First-principles data

At the r²SCAN level, Ti3Pd2Al3 in Immm, orthorhombic shows a volume of 16 Å3/atom.
At the r2SCAN+rVV10 level, La5As4N in I4, tetragonal shows a volume of 27 Å3/atom.
According to r²SCAN, Y2Cu15Al2 in R-3m has a volume of 14 Å3/atom.
At the r²SCAN level, Ca6RhAu2 in P-62m, hexagonal shows a volume of 27 Å3/atom.
According to r²SCAN, BaRh5P3 in Cmcm, orthorhombic has a volume of 16 Å3/atom.
At the r²SCAN level, Ti3Al5 in P4/mmm, tetragonal shows a volume of 16 Å3/atom.
According to r²SCAN, MgMn10N8 in C2/m, monoclinic has a volume of 10 Å3/atom.
At the r²SCAN level, AcAl3(BO3)4 in R32 shows a volume of 10 Å3/atom.
According to r²SCAN, PdAsO4 in Pnc2 has a volume of 10 Å3/atom.
At the r²SCAN level, Ru5Al4Ge in P4/mmm shows a volume of 13 Å3/atom.
At the r²SCAN level, Mg3IrZn2 in P2/m, monoclinic shows a volume of 16 Å3/atom.
According to r²SCAN, VFe4Pd5 in P4/mmm, tetragonal has a volume of 14 Å3/atom.
According to r²SCAN, Mg4TiNb3N8 in R-3m, rhombohedral has a volume of 10 Å3/atom.
According to r²SCAN, ScHf3Pd4 in Pm, monoclinic has a volume of 19 Å3/atom.
At the r²SCAN level, Pd8Te in I4/mmm, tetragonal shows a volume of 16 Å3/atom.
At the r²SCAN level, CaTaPd6 in P4/mmm shows a volume of 16 Å3/atom.